With r2SCAN+D4, we obtain for C3H6PN in P1 a theoretical direct band gap of 4.64 eV.

Calculations on MnBrCl in Pmn2_1, No. 31 with r2SCAN+U+rVV10 yield a mean atomic volume of 24.1 Å^3/atom.

Calculations on BaCdAsF in P4/nmm, No. 129 with r²SCAN yield a mean atomic volume of 23.4 Å^3/atom.

With r2SCAN+rVV10, we obtain for Na5Te3 in I4/m, No. 87 an E_f of -1.01 eV per atom.

Calculations on cubic perovskite CaNiH3 with the RPA on formation and cohesion (on PBE's orbitals) yield a formation energy from exact exchange plus RPA correlation (EXX+RPA) of -0.39 eV per atom and a RPA atomization energy per atom of 2.89 eV per atom.

With HSE, we obtain for Bi2B4O6Se3 in P-3, No. 147 a theoretical bandgap of 1.05 eV.

With r²SCAN, we obtain for Y2NbBe4S in P-6m2, No. 187 a net spin moment of 0.00 μB/atom.

With HSE06+D3, we obtain for Cs2LaBiTe4 in R-3m, No. 166 a theoretical direct band gap of 1.72 eV and a density of 5.92 g cm⁻³.

Calculations on NiHfN in P4/nmm with GGA-PBE yield an E_f of -1.09 eV per atom.

With HSE, we obtain for SrO (strontium monoxide) in P6_3/mmc, No. 194 a net spin moment of 0.00 μB/atom.

With r²SCAN, we obtain for IrOsSbTe3 in P21 a net spin moment of 0.00 μB/atom.

With r2SCAN+U, we obtain for VMoO3 in R3c, No. 161 a net spin moment of 0.00 μB/atom.

With r2SCAN+D3, we obtain for CuNCl in C2/m, No. 12 an E_f of -0.40 eV per atom.

Calculations on Li4Fe3F12 in P1, No. 1 with r2SCAN+U yield a magnetic energy difference ΔE = E_other − EFM (lowest-energy other order) of -35 meV per magnetic atom.

Calculations on Li6BBiN2 in Cmmm, No. 65 with HSE yield a theoretical direct band gap of 1.66 eV.

With r²SCAN, we obtain for Cs2HgNi2S4 in Fmmm, No. 69 a mean atomic volume of 27.3 Å^3/atom.

Calculations on CsCuAu2S2 in Cmcm, No. 63 with r2SCAN+rVV10 yield a density of 6.86 g cm⁻³ and a decomposition energy (negative if stable) of 67 meV per atom.

Calculations on TaS2 (tantalum disulphide) in R-3m, No. 166 with r2SCAN+D3 yield an E_f of -1.21 eV per atom. As measured, TaS2 (phase not stated) has a formation enthalpy of -354 kJ/mol (298.15 K).

Calculations on Be2CoO3 in Cmc2_1, No. 36 (double counting: following, kelvin: 600) with PBEsol+DMFT at 600 K yield a relative DMFT spectral weight of the magnetic ions at the poorer gap edge (taken as 0 for no gap or a gap set by a wide band) of 89 % and an average long-lived magnetic moment of the Co atoms from DMFT of 2.9 μ_B.

With r²SCAN, we obtain for LaMn2C2 in I4/mmm, No. 139 a density of 6.98 g cm⁻³, a cohesive energy of the solid of 5.31 eV per atom and a density of states at the Fermi energy of 0.472 per eV per atom.

With r²SCAN, we obtain for ZrAs2 in Pnma an E_f of -0.96 eV per atom.

Calculations on LiBPO4F in Cc, No. 9 with r²SCAN yield a net spin moment of 0.00 μB/atom.

With GGA-PBEsol, we obtain for L21 Cu2CoSn a maximum on-site magnetic moment of 1.10 μ_B, a magnetization of 0.00 T, a spin polarization ratio at the Fermi energy (absolute value) of 0.0 % and a magnetic energy difference ΔE = E_other − EFM (lowest-energy other order) of -27 meV per magnetic atom.

Calculations on W3Al in Pm-3n with GGA-PBE yield a theoretical bandgap of 0.00 eV.

Calculations on NaCrF4 in P-42_1m, No. 113 with r²SCAN yield a largest altermagnetic band splitting of 0.04 eV, an average AM spin splitting of 0.010 eV and an E(lowest non-altermagnetic order) − E(lowest altermagnetic order) of -0.1 meV per magnetic atom.

With r²SCAN, we obtain for HfIr3B4 in P6_3/m, No. 176 a density of 15.20 g cm⁻³, a decomposition energy (negative if stable) of 20 meV per atom, a cohesive energy of the solid of 7.12 eV per atom and a density of states at the Fermi energy of 0.29 per eV per atom.

Calculations on Pd2BeAl in P4/mmm with r²SCAN yield a net spin moment of 0.00 μB/atom.

Calculations on RbAg4Br5 in I-4, No. 82 with r²SCAN yield an E_f of -0.72 eV per atom.

Calculations on ScCo3BeB in P6/mmm, No. 191 with r²SCAN yield an E_f of -0.34 eV per atom.

Calculations on K3LuBr6 in R-3c, No. 167 with DD-r2SCANH with spin-orbit coupling yield a theoretical bandgap of 7.54 eV.

Calculations on Co2B2O5 (cobalt pyroborate) in C2, No. 5 with r2SCAN+U yield a net spin moment of 0.00 μB/atom.

With r2SCAN+U, we obtain for Fe2O3 (iron sesquioxide) in C2/m, No. 12 an E_f of -1.66 eV per atom. In experiments on Fe2O3 (hematite, R-3c), the formation enthalpy is -824.4 kJ/mol (298 K).